First-principles data

1. cubic PtAl2 (Fm-3m), one I atom captured by the Al monovacancy: PBEsol on rescaled r²SCAN geometries (remark: not checked against measurements; the lowest interstitial has a host atom off its site, which may take a high barrier to reach; in the undisturbed crystal it would dissolve less, bind to vacancies much more strongly and perhaps move faster) log₁₀(N_vac/N_host) for a trapped I fraction of 0.5 at T = 100 °C -22.1, log₁₀(N_vac/N_host) for a trapped I fraction of 0.5 at T = 400 °C -12.0, log₁₀(N_vac/N_host) for a trapped I fraction of 0.5 at T = 800 °C -7.3
2. HfN (Fm-3m), I trapped at a vacancy of Hf: RPBE on rescaled r²SCAN geometries (remark: not checked against measurements; the lowest interstitial has a host atom off its site, which may take a high barrier to reach; the small cell strains the interstitial, raising its energy) log₁₀(N_vac/N_host) for a trapped I fraction of 0.5 at T = 100 °C -84.8, log₁₀(N_vac/N_host) for a trapped I fraction of 0.5 at T = 400 °C -46.8, log₁₀(N_vac/N_host) for a trapped I fraction of 0.5 at T = 800 °C -29.2
3. NiSi (Pnma), I trapped at a vacancy of Si: r2SCAN meta-GGA (remark: not checked against measurements; the lowest interstitial has a host atom off its site, which may take a high barrier to reach; the small cell strains the interstitial, raising its energy) log₁₀(N_vac/N_host) for a trapped I fraction of 0.5 at T = 100 °C -59.4, log₁₀(N_vac/N_host) for a trapped I fraction of 0.5 at T = 400 °C -32.9, log₁₀(N_vac/N_host) for a trapped I fraction of 0.5 at T = 800 °C -20.5
4. orthorhombic RhSi (Pnma), one I atom captured by the Rh monovacancy: PBEsol on rescaled r²SCAN geometries (remark: not checked against measurements; the lowest interstitial has a host atom off its site, which may take a high barrier to reach; the small cell strains the interstitial, raising its energy) log₁₀(N_vac/N_host) for a trapped I fraction of 0.5 at T = 100 °C -40.2, log₁₀(N_vac/N_host) for a trapped I fraction of 0.5 at T = 400 °C -22.3, log₁₀(N_vac/N_host) for a trapped I fraction of 0.5 at T = 800 °C -14.0